crystal, space group, functional, net spin moment (with spin-orbit coupling) [μB per formula unit]
Sr8PtIn2, "C2/m, No. 12", r2SCAN, 0.50
Zr12In3Sb, Pmmm, r2SCAN, 2.23